DFT results

crystal	case	theory	remark	result
gas-phase reaction ZrCl4(NHMe2) → ZrCl4 + HNMe2	-	a collision-limit estimate on ωB97M-V//PBE0-D3(BJ)	not checked against measurements	log10 of an upper bound on the high-pressure rate constant in s⁻¹ at 200 °C 6.4; log10 of an upper bound on the high-pressure rate constant in s⁻¹ at 300 °C 8.4; log10 of an upper bound on the high-pressure rate constant in s⁻¹ at 400 °C 9.8
isolated neutral Cr–In diatomic system	lowest-energy electronic solution found, head-on encounter, energy as ECM	scalar-relativistic MP2	not checked against measurements; less sure, as one determinant describes the pair poorly	distance of closest approach at 100 eV 1.101 Å
zinc blende GaN with Li on 8.33% of the cation sites and Nb on 8.33% of the cation sites	stress-free, one quasi-random Ga40Li4Nb4N48 cell	r2SCAN+rVV10	-	effective coordination of N atoms 3.9; average bond length of N 1.952 Å
5-atom platinum nucleus on the clean distorted cubic TaN(100) surface	unreacted with the surface	r2SCAN+rVV10	this method missed its lab check; the slab's magnetism may be an artefact; a soft, vacancy-free slab, unlike the real crystal	energy of the heaped or upright form less the flat-lying form 1.47 eV